Computed values

Crystal	Symmetry	System	Method	Remark	Result
monoclinic HfO2	P2_1/c	Li interstitial defect paired with Sn at the Hf position (Li_i–Sn_Hf), charge 0, spin 1/2, about C1 symmetry, nucleus: O with 2 Hf at 2.03 to 2.13 Å, 1 Sn at 2.14 Å and 1 Li at 2.22 Å, 2.14 Å from the atom with the most spin	HSE06	this charge is never the stable one	¹⁷O isotropic hyperfine coupling constant -69.1 MHz; ¹⁷O anisotropic hfi parameter (A∥ − a)/2 -10.3 MHz; Voronoi spin population of the atom 0.067 electrons; N_s↑ − N_s↓ in the atom's PAW sphere 0.008 electrons; net p-electron spin within the atom's projector augmented-wave sphere 0.050 electrons
alpha-Al2O3	R-3c	Zn at the Al position paired with Zn at the Al position (Zn_Al–Zn_Al), charge +1, spin 3/2, about C1 symmetry, nucleus: O with 3 Al at 1.89 to 1.96 Å and 1 Zn at 2.14 Å, 2.48 Å from the atom with the most spin	r2SCAN on HSE06 geometries	the ground state is unsure; in a test radical the isotropic part was over 25% off the all-electron value	¹⁷O isotropic hyperfine coupling constant -15.8 MHz; ¹⁷O anisotropic hfi parameter (A∥ − a)/2 -17.6 MHz